DFT results

Task: estimate the MACE-MPA-0 (machine-learned potential) result for Sc4SnGeO4 in Cmmm (remark: doubtful: the cell and its end members may not have kept one structure).
Answer: mixing enthalpy with respect to I4/mmm Sc₂SnO₂ and I4/mmm Sc₂GeO₂ 2.346 meV per atom